{"compound": "amorphous Al2O3 layer contacted on both sides by Ru(0001)", "system": "Al atom (bonded to 5 O at 1.77 to 1.98 Å; 3.7 Å into the amorphous Al2O3 from the electrode's outer plane) in a stack", "method": "PBEsol ΔSCF on r2SCAN geometries", "remark": "atoms' shifts narrowly missed their lab check; one small model of the interface; the stack has a lower, rebuilt form; the shift's zero is unsure by a few tenths of an eV; the frozen core made Al's shifts 12% off in test molecules", "Al 2p core-level shift with respect to the mean binding energy in a-Al2O3 3–5.5 Å from the metal [eV]": -0.10, "initial-state Al 2p core-level BE shift (zero at the mean line 3–5.5 Å from the metal in amorphous Al2O3) [eV]": -0.03, "final-state (relaxation) component of the Al 2p chemical shift referenced to the mean peak position in amorphous Al2O3 at 3 to 5.5 Å from the metal [eV]": -0.07}
{"compound": "wurtzite aluminum nitride", "space_group": "P63mc", "system": "Al-on-N antisite defect, charge -2, atom: Al with 5 Al at 2.22 to 2.76 Å, part of the defect", "method": "r2SCAN ΔSCF", "remark": "such values missed their lab check, which had only other elements", "Al 2p core-electron binding energy shift (ΔCEBE) relative to the pristine lattice [eV]": -6.61, "initial-state Al 2p binding-energy shift with respect to the pristine crystal [eV]": -5.50, "final-state term of the Al 2p CLS (referenced to the defect-free bulk) [eV]": -1.11}
{"compound": "alpha-Al2O3", "space_group": "R-3c", "system": "C on O's site next to N on O's site, charge +3, atom: Al with 4 O at 1.74 to 1.96 Å, 1 N at 1.99 Å and 1 C at 2.22 Å, 2.0 Å from the defect", "method": "PBEsol ΔSCF on r2SCAN geometries", "remark": "such values missed their lab check, which had only other elements", "Al 2p core-electron binding energy shift (ΔCEBE) relative to the pristine lattice [eV]": 1.50}
{"compound": "Al2O3 on (110) In0.5Ga0.5As", "system": "Al atom (bonded to 4 O at 1.75 to 1.79 Å; 5.6 Å into the amorphous Al2O3 from the interface) in a stack", "method": "PBEsol ΔSCF on HSE06 geometries", "remark": "atoms' shifts narrowly missed their lab check; one small model of the interface; the alloy is an ordered stand-in; the frozen core made Al's shifts 12% off in test molecules", "Al 2p chemical shift from the average binding energy in the bulk-like region of the amorphous Al2O3 [eV]": 0.16, "Al 2p binding-energy shift in the initial-state approximation, referenced to the mean line inside the amorphous Al2O3 layer [eV]": 0.18, "electronic relaxation contribution to the Al 2p BE shift from the average over interior aluminum atoms of the amorphous Al2O3 [eV]": -0.02}
{"compound": "Al2O3 on In-terminated InAs(001)", "system": "Al atom (bonded to 5 O at 1.78 to 1.98 Å; 6.2 Å into the amorphous Al2O3 from the interface) in a stack", "method": "HSE06 ΔSCF", "remark": "atoms' shifts narrowly missed their lab check; one small model of the interface; the frozen core made Al's shifts 12% off in test molecules", "Al 2p chemical shift from the average binding energy in the bulk-like region of the amorphous Al2O3 [eV]": -0.37}
{"compound": "a-Al2O3-coated a-SiO2", "system": "Al atom (bonded to 4 O at 1.75 to 1.80 Å; 2.4 Å from the defect's centre; 4.2 Å into the amorphous Al2O3 from the interface) at an O vacancy (charge +2; 4.4 Å into the amorphous Al2O3 from the interface) in a stack", "method": "PBEsol ΔSCF on HSE06 geometries", "remark": "atoms' shifts narrowly missed their lab check; one small model of the interface; includes a wider rearrangement of the stack; the frozen core made Al's shifts 12% off in test molecules; not converged with the cell's size", "change in the same atom's Al 2p binding energy on introducing the defect [eV]": 2.02, "initial-state contribution to the Al 2p core-level shift relative to the same atom without the defect [eV]": 2.17}
{"compound": "amorphous Al2O3 on amorphous InGaZnO4", "system": "Al atom (bonded to 4 O at 1.72 to 1.78 Å; 3.4 Å from the defect's centre; 0.9 Å into the amorphous InGaZnO4 from the interface) at an O vacancy with added 2 F (charge 0; 0.5 Å into the amorphous Al2O3 from the interface) in a stack", "method": "r2SCAN ΔSCF on HSE06 geometries", "remark": "atoms' shifts narrowly missed their lab check; one small model of the interface; includes a wider rearrangement of the stack; atoms move off their sites; the frozen core made Al's shifts 12% off in test molecules", "change in the same atom's Al 2p binding energy on introducing the defect [eV]": 0.10}
{"compound": "orthorhombic-phase (100) HfO2 on top of a-Al2O3", "system": "Al atom (bonded to 6 O at 1.88 to 2.15 Å; 4.5 Å into the amorphous Al2O3 from the interface) in a stack", "method": "PBEsol ΔSCF on HSE06 geometries", "remark": "atoms' shifts narrowly missed their lab check; one small model of the interface; the frozen core made Al's shifts 12% off in test molecules", "Al 2p chemical shift from the average binding energy in the bulk-like region of the amorphous Al2O3 [eV]": 0.45, "Al 2p binding-energy shift in the initial-state approximation, referenced to the mean line inside the amorphous Al2O3 layer [eV]": 0.52, "electronic relaxation contribution to the Al 2p BE shift from the average over interior aluminum atoms of the amorphous Al2O3 [eV]": -0.07}